Simulation summary

Sn3Si2Ge [Imm2] by r²SCAN => calculated smallest direct gap 0.572 eV
GaAl3AsSb3 [P3m1, no. 156], uniaxially strained by -1.2% along [0001] by revM06 => calculated smallest direct gap 1.626 eV, energy relative to the unstrained cell 2.634 meV/atom, uniaxial stress, positive in tension -1.915 GPa